First-principles data

V3Ni6Al(100) (P2_1/m) / r²SCAN / work function 4.22 eV
KHf2S4 (P21/m), (12-2) surface / GGA-PBEsol / work function 3.65 eV
ZrZnAl2 (P4/mmm), (211) surface / r²SCAN / work function 4.07 eV
Mn3Os2Si (Immm), (010) surface / r²SCAN / work function 4.72 eV